According to LAK, Ta4AlC3 (P63/mmc) (r2SCAN structure) has a mean Fermi velocity of 4.48 ×10⁵ m/s.

At the PBEsol level, ScFeB4 (No. 55) (DFT-r2SCAN optimised structure, c0 < a0 < b0) shows a mean Fermi velocity of 3.26 ×10⁵ m/s.

At the r2SCAN level, YCoSi2 (Cmcm) (r2SCAN structure, axes c < a < b) shows a mean Fermi velocity of 5.75 ×10⁵ m/s.

At the LAK level, CrB-type niobium monoboride (No. 63) (DFT-r2SCAN optimised structure, c0 < a0 < b0) shows a mean Fermi velocity of 7.06 ×10⁵ m/s.

According to HSE06, Ca4Rh3H12 (No. 229) (after r2SCAN structural relaxation) has a mean Fermi velocity of 9.63 ×10⁵ m/s.

According to LAK, LaRu4B4 (No. 86) (after r2SCAN structural relaxation) has a mean Fermi velocity of 2.06 ×10⁵ m/s.

According to r2SCAN+SOC, La2Zn3Ge6 (Cmcm) (r2SCAN structure, axes c < a < b) has a mean Fermi velocity of 5.02 ×10⁵ m/s.

At the HSE06 level, SrPdCd2 (No. 63) (geometry optimized at the r²SCAN level, axis convention a < c < b) shows a mean Fermi velocity of 7.55 ×10⁵ m/s.

At the r2SCAN level, CrB-type scandium monosilicide (No. 63) (DFT-r2SCAN optimised structure, c0 < a0 < b0) shows a mean Fermi velocity of 4.91 ×10⁵ m/s.

According to r2SCAN, anti-CdI2-type dititanium oxide (after r2SCAN structural relaxation) has a mean Fermi velocity of 4.76 ×10⁵ m/s.

At the HSE06 level, MgAu2Ga (No. 194) (after r2SCAN structural relaxation) shows a mean Fermi velocity of 13.4 ×10⁵ m/s.

At the r2SCAN+SOC level, Rh2B (No. 62) (relaxed using the r2SCAN functional, b the shortest axis and c the longest) shows a mean Fermi velocity of 2.57 ×10⁵ m/s.

At the PBEsol level, Zr5AgSb3 (No. 193) (after r2SCAN structural relaxation) shows a mean Fermi velocity of 3.53 ×10⁵ m/s.

According to r2SCAN, θ-copper dialuminide (No. 140) (after r2SCAN structural relaxation) has a mean Fermi velocity of 12.1 ×10⁵ m/s.

At the r2SCAN level, Ru3Sn7 (No. 229) (after r2SCAN structural relaxation) shows a mean Fermi velocity of 4.19 ×10⁵ m/s.

According to r2SCAN, YRuB2 (No. 62) (relaxed using the r2SCAN functional, b the shortest axis and c the longest) has a mean Fermi velocity of 2.02 ×10⁵ m/s.

At the HSE06 level, W5Si3 (pentatungsten trisilicide) (No. 140) (after r2SCAN structural relaxation) shows a mean Fermi velocity of 4.96 ×10⁵ m/s.

At the PBEsol level, LaPd2Ge2 (I4/mmm) (r2SCAN structure) shows a mean Fermi velocity of 6.18 ×10⁵ m/s.

At the LAK level, HfPdSi (No. 62) (relaxed using the r2SCAN functional, b the shortest axis and c the longest) (remark: its Fermi surface is small, so slight doping could change this greatly) shows a mean Fermi velocity of 4.03 ×10⁵ m/s.

At the PBEsol level, LiPd2Tl (No. 139) (after r2SCAN structural relaxation) shows a mean Fermi velocity of 10.1 ×10⁵ m/s.

At the r2SCAN+SOC level, YAgPb (No. 189) (after r2SCAN structural relaxation) shows a mean Fermi velocity of 3.58 ×10⁵ m/s.

According to r2SCAN+SOC, LiPt2 (No. 227) (after r2SCAN structural relaxation) has a mean Fermi velocity of 6.78 ×10⁵ m/s.

According to PBEsol, ZrCd (No. 129) (after r2SCAN structural relaxation) has a mean Fermi velocity of 5.41 ×10⁵ m/s.

At the r2SCAN level, YRh2Si (No. 194) (after r2SCAN structural relaxation) shows a mean Fermi velocity of 5.16 ×10⁵ m/s.